{"compound": "K2NbCl2Br4", "space_group": "C2/m", "method": "r²SCAN", "density of states within about 0.2 eV of the Fermi level [states/eV per atom]": 1.050}